GaN (space group P6₃/mmc) | PET-OMAD-S (machine-learned potential) | Voigt–Reuss–Hill shear modulus: 60.50 GPa | VRH Young's modulus: 165.9 GPa | energy relative to wurtzite: 569.8 meV atom⁻¹ | Poisson's ratio νH in the Hill approximation: 0.371 [measured: GaN (P63mc): Young's modulus 320 GPa, Poisson's ratio 0.23 (biaxial strain, survey of literature data, x-ray lattice strain); GaN (hexagonal, P63mc): shear modulus 121 GPa (Voigt average of measured single-crystal stiffnesses)]
Li2PtO2 (space group Immm) | rev-vdW-DF2 | Voigt–Reuss–Hill shear modulus: 45.62 GPa | VRH Young's modulus: 117.5 GPa | Poisson's ratio νH in the Hill approximation: 0.288 | longitudinal sound speed in the polycrystalline material: 4.536 km s⁻¹ | S-wave velocity of the polycrystalline material: 2.476 km s⁻¹